{"formula": "short-circuited capacitor of tetragonal P4mm PbZr₀.₅Ti₀.₅O₃(001) with Rh-terminated RhAl(001) electrodes", "case": "16 cation planes thick, ending in (Zr,Ti)O2 below and PbO above, ordered alloy, CsCl-type RhAl strained to fit the film, abrupt single-domain model, polarized away from the top interface, planes counted from the interface that the polarization points away from", "xc": "r²SCAN+rVV10", "remark": "not checked against measurements; the electrode is strained by up to 5.2%", "out-of-plane polar cation-anion offset in cation plane 1 [Å]": 0.47, "out-of-plane polar cation-anion offset in cation plane 2 [Å]": 0.26, "out-of-plane polar cation-anion offset in cation plane 3 [Å]": 0.39, "out-of-plane polar cation-anion offset in cation plane 4 [Å]": 0.29, "out-of-plane polar cation-anion offset in cation plane 5 [Å]": 0.39, "out-of-plane polar cation-anion offset in cation plane 6 [Å]": 0.30}
{"formula": "short-circuited capacitor of tetragonal P4mm PbTiO₃(001) with Ni-terminated NiAl(001) electrodes", "case": "16 cation planes thick, ending in TiO2 below and PbO above, CsCl-type NiAl strained to fit the film, abrupt single-domain model, polarized away from the top interface, planes counted from the interface that the polarization points away from", "xc": "r²SCAN+rVV10", "remark": "not checked against measurements", "out-of-plane polar cation-anion offset in cation plane 1 [Å]": 0.37, "out-of-plane polar cation-anion offset in cation plane 2 [Å]": 0.16, "out-of-plane polar cation-anion offset in cation plane 3 [Å]": 0.30, "out-of-plane polar cation-anion offset in cation plane 4 [Å]": 0.21, "out-of-plane polar cation-anion offset in cation plane 5 [Å]": 0.28, "out-of-plane polar cation-anion offset in cation plane 6 [Å]": 0.22}
{"formula": "shorted capacitor of tetragonal (P4mm) BaTiO3 (001) between Ru(0001) electrodes", "case": "11 cation planes thick, ending in TiO2, hcp Ru strained to fit the film, abrupt single-domain model, planes counted from the interface that the polarization points away from", "xc": "r²SCAN+rVV10", "remark": "not checked against measurements", "out-of-plane polar cation-anion offset in cation plane 1 [Å]": 0.14, "out-of-plane polar cation-anion offset in cation plane 2 [Å]": 0.05, "out-of-plane polar cation-anion offset in cation plane 3 [Å]": 0.08, "out-of-plane polar cation-anion offset in cation plane 4 [Å]": 0.06, "out-of-plane polar cation-anion offset in cation plane 5 [Å]": 0.07, "out-of-plane polar cation-anion offset in cation plane 6 [Å]": 0.05}
{"formula": "ferroelectric orthorhombic (Pca2_1) Hf₀.₅Zr₀.₅O₂(111) sandwiched between short-circuited Pt(111) electrodes", "case": "6 cation planes thick, ordered alloy, fcc Pt strained to fit the film, abrupt single-domain model, polarization counted from cubic fluorite, polarized from bottom to top, with one O vacancy just under cation plane 6 from the bottom (by its place in the cubic fluorite), on a site that is threefold in the bulk, one per 45 Å², neutral cell, planes counted from the interface that the polarization points away from", "xc": "r²SCAN+rVV10", "remark": "not checked against measurements; an electrode reconstructed; the vacancy moved to another sort of site, and these values are for that one", "out-of-plane polar cation-anion offset in cation plane 1 [Å]": 0.12, "out-of-plane polar cation-anion offset in cation plane 2 [Å]": 0.16, "out-of-plane polar cation-anion offset in cation plane 3 [Å]": 0.16, "out-of-plane polar cation-anion offset in cation plane 4 [Å]": 0.16, "out-of-plane polar cation-anion offset in cation plane 5 [Å]": 0.16, "out-of-plane polar cation-anion offset in cation plane 6 [Å]": 0.23}
{"formula": "a shorted capacitor of tetragonal (P4mm) BaTiO3 (001) between Pt(001) electrodes", "case": "17 cation planes thick, ending in BaO, at -3% biaxial strain, fcc Pt strained to fit the film, abrupt single-domain model, planes counted from the interface that the polarization points away from", "xc": "r²SCAN+rVV10", "remark": "not checked against measurements", "out-of-plane polar cation-anion offset in cation plane 1 [Å]": 0.52, "out-of-plane polar cation-anion offset in cation plane 2 [Å]": 0.26, "out-of-plane polar cation-anion offset in cation plane 3 [Å]": 0.25, "out-of-plane polar cation-anion offset in cation plane 4 [Å]": 0.25, "out-of-plane polar cation-anion offset in cation plane 5 [Å]": 0.26, "out-of-plane polar cation-anion offset in cation plane 6 [Å]": 0.25}